Calculated properties

Calculations on a Co_Ni center (9-fold site) in trigonal MgScNi (P31m, #157) (1-in-9 replacement) with PBEsol yield an electronic DOS in a window of about ±0.4 eV centered on the Fermi energy of 0.822 states/eV per atom.